r²SCAN+rVV10//rev-vdW-DF2 run on dissociation of SiH3Cl* into SiH3* and Cl* on the Si-terminated C54 TiSi2(111) surface precovered with 5.9 I atoms/nm², surface cell area 1.36 nm² (remark: the same calculation in rev-vdW-DF2 missed its lab check on clean surfaces' barriers; the surface itself rearranges; the layer has a lower arrangement that the search missed; the path may rise further; only an estimate, as no saddle converged) finished: reverse activation energy relative to the separately adsorbed products = 0.82 eV
RPBE//rev-vdW-DF2 run on Si2H6* → 2 SiH3* on Si-terminated tetragonal WSi2(112) with 18.5 W/nm² preadsorbed, surface cell area 1.24 nm² (remark: an adsorbed state may be short-lived; the layer is metastable; only an estimate, as no saddle converged; a reactant or product has no intact minimum) finished: reverse activation energy relative to the separately adsorbed products = 1.71 eV
RPBE//rev-vdW-DF2 run on bond-breaking step CH3CH2I* → CH3CHI* + H* on iodine-precovered molybdenum (110), 5.3 I nm⁻², surface cell area 1.12 nm² (remark: the layer rearranges into a higher form than its reference, and a lower one may exist; the barrier may be too high, as the path starts above the reactants' lowest state) finished: reverse activation energy relative to the separately adsorbed products = 0.71 eV
rev-vdW-DF2 run on elementary step SiH2Cl2* → SiH2Cl* + Cl* on Mo3Si(110) (Si termination) with PF3 pre-adsorbed at 3.7 per nm², surface cell area 1.35 nm² (remark: this method missed its lab check on clean surfaces' barriers; the layer rearranges into a higher form than its reference, and a lower one may exist) finished: reverse activation energy relative to the separately adsorbed products = 0.64 eV, transition-state energy referenced to the vapour-phase reactant = -0.36 eV, coverage-induced shift of the transition-state energy from its clean-surface value, both relative to the gas phase = 0.90 eV
r²SCAN+rVV10//rev-vdW-DF2 run on reaction SiH3Cl* → SiH2Cl* + H* on Si-terminated MnP-type RhSi(011) (axes b < a < c) precovered with 4.4 PF3 per nm², surface cell area 1.58 nm² (remark: the same calculation in rev-vdW-DF2 missed its lab check on clean surfaces' barriers; the top lies below the separated reactants or products) finished: reverse activation energy relative to the separately adsorbed products = 0.75 eV
RPBE//rev-vdW-DF2 run on elementary step SiH4* → SiH3* + H* on the Si termination of tetragonal MoSi2(112) at 9.7 nm⁻² F precoverage, surface cell area 1.24 nm² (remark: the surface itself rearranges; the barrier may be too high, as the path starts above the reactants' lowest state; the layer rearranges into a higher form than its reference, and a lower one may exist; may include a further rebuilding of the surface) finished: reverse activation energy relative to the separately adsorbed products = 1.20 eV
r²SCAN+rVV10//rev-vdW-DF2 run on SiH2I2* → SiH2I* + I* step on Ni/Si-terminated NiSi(111) carrying 1.9 preadsorbed N,N'-dimethylacetamidinate (Me-amd) ligands per nm², 1.54 nm² cell, Me-amd: N,N'-dimethylacetamidinate (remark: the same calculation in rev-vdW-DF2 missed its lab check on clean surfaces' barriers; the layer rearranges into a higher form than its reference, and a lower one may exist; the saddle has no imaginary mode on a rigid slab; the search may have missed a lower arrangement of the layer; the barrier may be too low, as DFT didn't follow the whole path) finished: reverse activation energy relative to the separately adsorbed products = 1.68 eV
r²SCAN+rVV10//rev-vdW-DF2 run on CuI* decomposition to Cu* + I* over Al-terminated θ-CuAl2 (001) pre-covered by 15.7 Al nm⁻², surface cell area 1.46 nm² (remark: the same calculation in rev-vdW-DF2 missed its lab check on clean surfaces' barriers; the surface itself rearranges; an adsorbed state may be short-lived) finished: reverse activation energy relative to the separately adsorbed products = 0.14 eV
optB88-vdW//rev-vdW-DF2 run on bond-breaking step CH3CH2I* → C2H5* + I* on fluorine-precovered ruthenium (0001), 11.8 F nm⁻², surface cell area 1.02 nm² (remark: the same calculation in rev-vdW-DF2 missed its lab check on clean surfaces' barriers; the layer rearranges into a higher form than its reference, and a lower one may exist; the barrier may be far too high, as the path may not begin at the reactant's lowest pose; only an estimate, as no saddle converged) finished: reverse activation energy relative to the separately adsorbed products = 1.49 eV
r²SCAN+rVV10//rev-vdW-DF2 run on reaction SiCl* → Cl* + Si* on Ru/Si-terminated CsCl-type RuSi(110) precovered with 6.2 P per nm², surface cell area 0.97 nm² (remark: the same calculation in rev-vdW-DF2 missed its lab check on clean surfaces' barriers; the surface itself rearranges; the barrier may be too high, as the path starts above the reactants' lowest state) finished: reverse activation energy relative to the separately adsorbed products = 0.10 eV
RPBE//rev-vdW-DF2 run on the reaction Si2H6* → SiH3SiH2* + H* on Si-terminated NbSi2(10-12) precovered with 13.7 Si per nm², 1.53 nm² cell (remark: the layer has a lower arrangement that the search missed) finished: reverse activation energy relative to the separately adsorbed products = 1.70 eV, transition-state energy referenced to the vapour-phase reactant = 1.03 eV
RPBE//rev-vdW-DF2 run on elementary step SiH2I2(ads) → SiHI2(ads) + H(ads) on CH2CHCH2-precovered (2.9 nm⁻²) δ-Ni2Si(100) with Ni termination, indexed in the b < a < c setting, surface cell area 1.05 nm² (remark: the layer rearranges into a higher form than its reference, and a lower one may exist; the top lies below the separated reactants or products) finished: reverse activation energy relative to the separately adsorbed products = -0.06 eV, transition-state energy referenced to the vapour-phase reactant = 0.04 eV, coverage-induced shift of the transition-state energy from its clean-surface value, both relative to the gas phase = 1.46 eV
RPBE//rev-vdW-DF2 run on elementary step SiH3CH3* → SiH2CH3* + H* on CoSi(100) (Co/Si termination, CH2CHCH2 precoverage 3.4 nm⁻²), surface cell area 1.17 nm² (remark: the layer rearranges into a higher form than its reference, and a lower one may exist; the barrier may be too high, as the path starts above the reactants' lowest state) finished: reverse activation energy relative to the separately adsorbed products = 0.18 eV
RPBE//rev-vdW-DF2 run on surface reaction HCHO(ads) → CH2(ads) + O(ads) on Ir(111) precovered with 1.9 ethylcyclopentadienyl groups per nm², surface cell area 1.61 nm² (remark: an adsorbed state may be short-lived) finished: reverse activation energy relative to the separately adsorbed products = 1.42 eV
optB88-vdW//rev-vdW-DF2 run on the reaction SiH2I2* → SiHI2* + H* on Si-terminated NiSi2(111) precovered with 5.2 CH2CHCH2 per nm², 1.15 nm² cell (remark: the same calculation in rev-vdW-DF2 missed its lab check on clean surfaces' barriers; the surface itself rearranges; the layer rearranges into a higher form than its reference, and a lower one may exist; the layer has a lower arrangement that the search missed; the search may have missed a lower arrangement of the layer; the barrier may be too low, as DFT didn't follow the whole path) finished: reverse activation energy relative to the separately adsorbed products = 1.13 eV
RPBE//rev-vdW-DF2 run on elementary step Si2H6* → SiH3SiH2* + H* on CoSi2(111) (Si termination) with SiCl pre-adsorbed at 5.4 per nm², surface cell area 1.12 nm² (remark: an adsorbed state may be short-lived) finished: reverse activation energy relative to the separately adsorbed products = 1.17 eV